{"compound": "Pb2H2Cl4", "space_group": "P2_1/c", "method": "rMS-RPBEl", "theoretical band gap Eg [eV]": 0.93}
{"compound": "Mg2Zn2SeTe3", "space_group": "P3m1", "method": "HSE", "theoretical band gap Eg [eV]": 2.41}
{"compound": "Hg3SnZnTe5", "space_group": "R3m", "system": "on the lattice of Pb3SnZnTe5", "method": "HISS", "remark": "doubtful: a control may not isolate what it is meant to, or may not be quite as described", "theoretical band gap Eg [eV]": 0.00}
{"compound": "Ce3Ni2B2N3", "space_group": "I4/mmm", "method": "r²SCAN", "theoretical band gap Eg [eV]": 0.00}
{"compound": "NaGaCl3Br", "space_group": "Cc", "method": "HSE", "theoretical band gap Eg [eV]": 5.15}
{"compound": "AcAgSO6", "space_group": "P312", "method": "r²SCAN", "theoretical band gap Eg [eV]": 0.00}
{"compound": "La3TaS7", "space_group": "Cmcm", "system": "+1% isotropic strain within the (001) plane", "method": "r²SCAN", "theoretical band gap Eg [eV]": 1.48}
{"compound": "CaCd5As4", "space_group": "P-3m1", "method": "MVS", "theoretical band gap Eg [eV]": 0.66}
{"compound": "CoCuAl2", "space_group": "Cmme", "method": "r²SCAN", "theoretical band gap Eg [eV]": 0.00}
{"compound": "TiMoNiAl5", "space_group": "Pmm2", "method": "r²SCAN", "theoretical band gap Eg [eV]": 0.00}
{"compound": "Ga2SeSTe", "space_group": "Cc", "method": "GGA-PBEsol", "theoretical band gap Eg [eV]": 1.69}
{"compound": "CsSbN2", "space_group": "Fd-3m", "method": "PBEsol+D3", "theoretical band gap Eg [eV]": 0.26}